compound & space group & theory & result \\
\hline
CoSBr & Pmmn & r2SCAN + SOC & spin-orbit-induced spin splitting in the valence band 0.00 meV; valence-band spin-splitting coefficient α 0.00 eV Å; spin splitting of the conduction band 0.00 meV; conduction-band spin-splitting coefficient α 0.00 eV Å \\
HfNH & F$\bar{4}$3m & r2SCAN + SOC & spin-orbit-induced spin splitting in the valence band 6 meV; spin splitting of the conduction band 0.00 meV \\
ordered CdSe$_{0.8}$S$_{0.2}$ & P3m1 & r2SCAN + SOC & spin-orbit-induced spin splitting in the valence band 0.00 meV; spin splitting of the conduction band 0.00 meV; conduction-band spin-splitting coefficient α 0.06 eV Å \\
Fr3Ca2H7 & I4/mmm & r2SCAN + SOC & spin-orbit-induced spin splitting in the valence band 0.00 meV; valence-band spin-splitting coefficient α 0.00 eV Å; spin splitting of the conduction band 0.00 meV; conduction-band spin-splitting coefficient α 0.00 eV Å \\